VFe2S4 (Cm) was studied in BEEF-vdW (remark: doubtful: it includes the strain energy of another functional's geometry), where its heat of formation equals -0.61 eV atom⁻¹.
Within r2SCAN+D3(BJ), C10H8Cl2AgI2N2 (P-1) is found to have a heat of formation of -0.09 eV atom⁻¹.
As measured, Ni2Al3 (δ, P-3m1) has a formation enthalpy of -282.6 kJ/mol. Ni2Al3 (I4/mmm) was studied in DFT-PBEsol, where its heat of formation equals -0.51 eV atom⁻¹.
BaPbTi2O6 (Amm2) was studied in DFT-PBEsol, where its heat of formation equals -2.84 eV atom⁻¹.